[Stillinger-Weber (force field)] Cd4ZnS5 (I-4m2): shear modulus (VRH average) = 37.13 GPa, Young's modulus E in the Hill approximation = 93.71 GPa, elastic modulus C11 = 126.3 GPa, elastic modulus C12 = 30.84 GPa, elastic modulus C13 = 42.65 GPa, elastic modulus C33 = 106.3 GPa
[GGA-PBEsol] In2 La1 N5 Sc2 (C2/m, No. 12): shear modulus (VRH average) = 77.43 GPa, Young's modulus E in the Hill approximation = 200.3 GPa, Poisson's ratio (Voigt–Reuss–Hill average) = 0.293, vL (polycrystal) = 6.290 km s⁻¹, S-wave velocity of the polycrystalline material = 3.401 km s⁻¹
[PET-OMAD-S+D3(BJ) (machine-learned potential)] Ba3 S1 Se3 Sr3 Te2 (Cm, No. 8): shear modulus (VRH average) = 24.29 GPa, Young's modulus E in the Hill approximation = 61.16 GPa, highest Γ-point phonon frequency of the simulation cell = 193.4 cm-1, ΔH_mix relative to Ba6SSe3Te2 (C2/m) and Sr6SSe3Te2 (C2/m) = 4.264 meV per atom, Poisson's ratio (Voigt–Reuss–Hill average) = 0.259, vL (polycrystal) = 3.827 km s⁻¹
[PET-OMat-S (machine-learned potential)] Ti4PAsBi2 (P2/m): shear modulus (VRH average) = 39.10 GPa, Young's modulus E in the Hill approximation = 102.6 GPa, Poisson's ratio (Voigt–Reuss–Hill average) = 0.312, vL (polycrystal) = 4.371 km s⁻¹, S-wave velocity of the polycrystalline material = 2.285 km s⁻¹, Debye temperature from elastic constants = 281.2 K
[PET-MAD-S 1.6 (machine-learned potential)] Au1 Pd1 S4 V2 (P-3m1, No. 164): shear modulus (VRH average) = 50.14 GPa, Young's modulus E in the Hill approximation = 131.4 GPa, elastic modulus C11 = 174.6 GPa, elastic modulus C12 = 54.61 GPa, elastic modulus C13 = 60.38 GPa, elastic modulus C33 = 410.3 GPa
[PET-OMat-S (machine-learned potential)] VZn2Ga (P4/mmm): shear modulus (VRH average) = 64.82 GPa, Young's modulus E in the Hill approximation = 163.2 GPa, elastic modulus C11 = 190.1 GPa, elastic modulus C12 = 90.70 GPa, elastic modulus C13 = 70.86 GPa, elastic modulus C33 = 173.1 GPa
[rigid-ion Morse (force field)] ordered CaZr0.5Ti0.5O3 (C2/m, No. 12): shear modulus (VRH average) = 91.15 GPa, Young's modulus E in the Hill approximation = 234.7 GPa, Poisson's ratio (Voigt–Reuss–Hill average) = 0.288, vL (polycrystal) = 8.451 km s⁻¹, S-wave velocity of the polycrystalline material = 4.615 km s⁻¹, Debye temperature from elastic constants = 665.0 K
[PET-OMat-S (machine-learned potential)] Au3 Li1 Lu4 (P4/mmm, No. 123): shear modulus (VRH average) = 26.39 GPa, Young's modulus E in the Hill approximation = 69.27 GPa, elastic modulus C11 = 98.84 GPa, elastic modulus C12 = 57.13 GPa, elastic modulus C13 = 46.51 GPa, elastic modulus C33 = 70.18 GPa
[EAM (force field)] ordered Mo0.5W1.5Ta (P2/m, No. 10): shear modulus (VRH average) = 116.5 GPa, Young's modulus E in the Hill approximation = 304.0 GPa, Poisson's ratio (Voigt–Reuss–Hill average) = 0.305, vL (polycrystal) = 4.941 km s⁻¹, S-wave velocity of the polycrystalline material = 2.619 km s⁻¹, Debye temperature from elastic constants = 342.7 K
[rVV10] ordered InTe0.25Se0.5S0.25 (Pm, No. 6): shear modulus (VRH average) = 12.59 GPa, Young's modulus E in the Hill approximation = 32.50 GPa, Poisson's ratio (Voigt–Reuss–Hill average) = 0.291
[N12] As2 Ba1 Sr2 (P-3m1, No. 164): shear modulus (VRH average) = 14.96 GPa, Young's modulus E in the Hill approximation = 38.53 GPa, elastic modulus C11 = 55.46 GPa, elastic modulus C12 = 26.99 GPa, elastic modulus C13 = 23.94 GPa, elastic modulus C33 = 29.72 GPa
[PET-OMat-S (machine-learned potential)] ordered Zr0.5Ti1.5ZnN (Pm, No. 6): shear modulus (VRH average) = 75.70 GPa, Young's modulus E in the Hill approximation = 188.4 GPa, highest Γ-point phonon frequency of the simulation cell = 585.5 cm-1, ΔH_mix relative to Ti2ZnN (R-3m) and Zr2ZnN (R-3m) = 22.62 meV per atom, Poisson's ratio (Voigt–Reuss–Hill average) = 0.245, vL (polycrystal) = 6.192 km s⁻¹